Computed values

We ran binary-encounter-Bethe (BEB) theory on G0W0 levels//ωB97X-D3(BJ) on gaseous Te(SiH3) (name: (silyl)tellurium) (remark: not checked against measurements) and found that its kiz (Maxwellian, Te = 2 eV) is 7.4e-16 m³/s, its kiz (Maxwellian, Te = 3 eV) is 4.7e-15 m³/s, its kiz (Maxwellian, Te = 5 eV) is 2.4e-14 m³/s and its kiz (Maxwellian, Te = 10 eV) is 9.9e-14 m³/s.
When gaseous MoO3 (name: molybdenum trioxide) is calculated with binary-encounter-Bethe (BEB) theory on G0W0 levels//ωB97X-D3(BJ) (remark: not checked against measurements), the kiz (Maxwellian, Te = 2 eV) is 1.2e-16 m³/s, the kiz (Maxwellian, Te = 3 eV) is 1.3e-15 m³/s, the kiz (Maxwellian, Te = 5 eV) is 9.6e-15 m³/s and the kiz (Maxwellian, Te = 10 eV) is 5.6e-14 m³/s.